First-principles data

Q: What does HSE06 with spin–orbit coupling give for holes in SnHgS [No. 156]?
A: The thermopower at 900 K for a doping level of 1e+18 cm⁻³ is -5 μV K⁻¹, the thermopower at 900 K for a doping level of 1e+19 cm⁻³ is 344 μV K⁻¹, the thermopower at 900 K for a doping level of 1e+20 cm⁻³ is 245 μV K⁻¹ and the thermopower at 900 K for a doping level of 1e+21 cm⁻³ is 88 μV K⁻¹.